InP (indium(III) phosphide), sulfur replacing phosphorus (S$_\text{P}$), defect charge of +1 by r2SCAN → Bader charge of In (mean over 3 atoms 2.6 Å from the defect's centre) 0.88 e, Bader charge of In (one atom 2.7 Å from the defect's centre) 0.88 e, Bader charge of P (mean over 11 atoms 4.2 Å from the defect's centre) -0.82 e
gas-phase dissociative electron attachment e⁻ + Rh(Me-amd)(C2H4)2 → Rh(C2H4)2⁻ + Me-amd, Me-amd: N,N'-dimethylacetamidinato by B2GP-PLYP-D3(BJ)//ωB97X-D3(BJ) (remark: not checked against measurements) → thermochemical threshold energy at 0 K 2.29 eV
reaction Ti(NH2)(Cp)* → Ti(Cp)* + NH2* on N/Ti-terminated TiN(100) by rev-vdW-DF2 (remark: this method puts whole depositions too far uphill) → reaction energy (each species adsorbed separately) 1.72 eV
pair of neutral K and W atoms in vacuum, best candidate found for the electronic ground state by scalar-relativistic r2SCAN → highest occupied orbital energy (2.2 Å apart) -3.40 eV, highest occupied orbital energy (2.4 Å apart) -3.27 eV, highest occupied orbital energy (2.6 Å apart) -3.20 eV, highest occupied orbital energy (2.8 Å apart) -3.16 eV